Simulation summary

When polar o-Hf0.75Zr0.25O2 with 6.25% of the cations replaced by Al and 1.56% of the O sites left vacant as compensation (stress-free, one quasi-random Hf23Zr7Al2O63 cell) is calculated with r2SCAN+rVV10, the V/N_cation is 33.03 Å3 and the avg. polar displacement of anions vs. ideal fluorite lattice sites is 0.239 Å.
When Mg/Hf co-substituted wurtzite GaN with cation-site fractions of 16.7% Mg and 16.7% Hf ((0001) film at -2% biaxial strain, one quasi-random Ga32Mg8Hf8N48 cell, lowest unconstrained path found for polarization reversal in 48 formula units) is calculated with r2SCAN+rVV10, the transition-state cell volume normalised by the number of cation sites is 24.23 Å3, the c/a (TS) is 1.688 and the calculated Eg (at the transition state) is 2.03 eV.
When antipolar orthorhombic (Pbca) ZrO2 with Mg on 6.25% of the cation sites and compensating vacancies on 3.12% of the O sites (clamped to the polar phase's (001) plane at +2% biaxial strain, in its own lowest orientation, one quasi-random Zr30Mg2O62 cell) is calculated with r2SCAN+rVV10, the V/N_cation is 34.25 Å3 and the average in-plane stress (positive = tensile, negative = compressive) is 6.1 GPa.
When layered hexagonal phase of AlN containing beryllium at 16.7% and silicon at 16.7% of the cation sites, constrained to stay flat (stress-free, one quasi-random Al32Be8Si8N48 cell) is calculated with r2SCAN+rVV10, the V/N_cation is 18.46 Å3 and the c/a axial ratio is 1.298.
We ran r2SCAN+rVV10 on ZrO2 + 6.25 at.% In (cation basis), orthorhombic Pbca, antipolar, with 1.56% of O sites empty to balance the dopant charge (clamped to the polar phase's (001) plane at +2% biaxial strain, in its own lowest orientation, one quasi-random Zr30In2O63 cell) and found that its V/N_cation is 34.46 Å3 and its average in-plane stress (positive = tensile, negative = compressive) is 6.6 GPa.
We ran r2SCAN+rVV10 on polar orthorhombic (Pca21) Hf0.5Zr0.5O2 with uncompensated vacancies on 1.56% of the O sites ((001) film at 0% biaxial strain, one quasi-random Hf16Zr16O63 cell, uniform polarization reversal through the tetragonal structure) and found that its transition-state cell volume normalised by the number of cation sites is 33.55 Å3 and its calculated Eg (at the transition state) is 1.66 eV.
When polar orthorhombic (Pca21) ZrO2 with Y on 3.12% of the cation sites and H on 1.56% of the anion sites (stress-free, one quasi-random Zr31YO63H cell, uniform polarization reversal with the polar and spacer layers swapping roles) is calculated with r2SCAN+rVV10, the transition-state cell volume normalised by the number of cation sites is 34.14 Å3 and the calculated Eg (at the transition state) is 4.53 eV.
We ran r2SCAN+rVV10 on wurtzite ZnO with Na on 4.17% of the cation sites and In on 4.17% of the cation sites (stress-free, one quasi-random Zn44Na2In2O48 cell, uniform polarization reversal through the layered hexagonal structure) and found that its transition-state cell volume normalised by the number of cation sites is 22.84 Å3, its c/a (TS) is 1.295 and its calculated Eg (at the transition state) is 1.22 eV.
We ran r2SCAN+rVV10 on La/Cl co-doped ZrO2 (antipolar o-phase, Pbca, 6.25% La on cation sites, 3.12% Cl on anion sites) (stress-free, one quasi-random Zr30La2O62Cl2 cell) and found that its V/N_cation is 34.95 Å3.
We ran r2SCAN+rVV10 on Al0.67Sc0.33N with 16.7% cation-site Y doping in the layered-hexagonal (h-BN-type) phase, layers held planar (clamped to the wurtzite phase's (0001) plane at -2% biaxial strain, one quasi-random Al24Sc16Y8N48 cell) and found that its V/N_cation is 22.46 Å3, its c/a axial ratio is 1.397 and its average in-plane stress (positive = tensile, negative = compressive) is -22.9 GPa.
We ran r2SCAN+rVV10 on layered hexagonal phase of AlN containing beryllium at 16.7% and germanium at 16.7% of the cation sites, constrained to stay flat (stress-free, one quasi-random Al32Be8Ge8N48 cell) and found that its V/N_cation is 19.21 Å3 and its c/a axial ratio is 1.334.
We ran r2SCAN+rVV10 on polar o-ZrO2 with 6.25% of the cations replaced by Nd and 1.56% of the O sites left vacant as compensation ((001) film at +2% biaxial strain, one quasi-random Zr30Nd2O63 cell, uniform polarization reversal with oxygen crossing the cation planes, through Pbcm) (remark: 4f levels left out) and found that its transition-state cell volume normalised by the number of cation sites is 34.37 Å3 and its calculated Eg (at the transition state) is 3.46 eV.
We ran r2SCAN+rVV10 on orthorhombic Pca2₁ Hf0.5Zr0.5O2 ((101) film at -2% biaxial strain, one quasi-random Hf16Zr16O64 cell, lowest unconstrained path found for polarization reversal in 32 formula units) and found that its transition-state cell volume normalised by the number of cation sites is 33.65 Å3 and its calculated Eg (at the transition state) is 4.68 eV.
We ran r2SCAN+rVV10 on wurtzite AlN with Ca on 8.33% of the cation sites and Ti on 8.33% of the cation sites ((0001) film at -1% biaxial strain, one quasi-random Al40Ca4Ti4N48 cell, lowest unconstrained path found for polarization reversal in 48 formula units) and found that its transition-state cell volume normalised by the number of cation sites is 22.15 Å3, its c/a (TS) is 1.639 and its calculated Eg (at the transition state) is 1.97 eV.
We ran r2SCAN+rVV10 on HfO2:Ti (Pca2₁, Ti on 12.5% of cation sites) ((111) film at +2% biaxial strain, one quasi-random Hf28Ti4O64 cell, uniform polarization reversal with the polar and spacer layers swapping roles) and found that its transition-state cell volume normalised by the number of cation sites is 34.46 Å3 and its calculated Eg (at the transition state) is 3.72 eV.
When ZrO2 + 12.5 at.% Gd (cation basis), orthorhombic Pbca, antipolar, with 3.12% of O sites empty to balance the dopant charge (clamped to the polar phase's (111) plane at +2% biaxial strain, in its own lowest orientation, one quasi-random Zr28Gd4O62 cell) is calculated with r2SCAN+rVV10, the V/N_cation is 35.37 Å3 and the average in-plane stress (positive = tensile, negative = compressive) is 5.6 GPa.